First-principles data

Q: What does r2SCAN meta-GGA give for B at the Σ5 symmetric tilt grain boundary on the (210) plane with [001] tilt axis in fcc Cu (substituting on the most compressed Cu site, one solute atom per 0.86 nm²) (remark: this method missed its lab check)?
A: The segregation energy from an interstitial site in bulk Cu (negative if bound) is -0.23 eV.